DFT results

Within PBEsol, the band of the bend of OH bonded to Si (mixed with the Si-O stretch of OH bonded to Si; the lower in wavenumber of 2 such; 3 modes per cell) at the reacting site before the step O-H* + Si(nPr)Cl3 → O-SiCl3* + C3H8 on α-cristobalite SiO₂(101) with a single-silanol density of 4.9 nm⁻² (1.6 nm² surface cell) (remark: not checked against measurements) is found to have an I_IR per cell (E ⊥ surface) of 180 km/mol.
The band of the skeletal bend at CH bonded to two C and Hf (mixed with the skeletal bend at Hf bonded to five C, two N and Si; bend of CH bonded to two C and Hf; 2 modes per cell) at the reacting site after the step Si-H* + HfCp(NMe2)3 → Si-Hf(C5H5)(NMe2)2* + HNMe2 on Si(100)-(2×1) with the dangling bond of each dimer atom saturated by H (1.2 nm² surface cell) was studied in r²SCAN+rVV10 (remark: not checked against measurements; this method's intensities are noisy on Si and Ge, and weak ones by twofold or more; the product may have lower forms), where its I_IR per cell (E ⊥ surface) equals 0.0 km/mol.
The band of the Si-N stretch of NH2 bonded to Hf and Si (mixed with the motion of the slab's own bonds; 4 modes per cell) at the reacting site after the step N-HfCl3* + NH3 → N-HfCl2(NH2)* + HCl (earlier: HfCl4 binds at N-H and loses Cl as HCl) on β-Si₃N₄(0001) covered with NH₂ (6.0 nm⁻²) and NH (6.0 nm⁻²) (1.5 nm² surface cell) was studied in rev-vdW-DF2 (remark: not checked against measurements; the product may have lower forms; less sure, as it couples to atoms that were held), where its I_IR per cell (E ⊥ surface) equals 67 km/mol.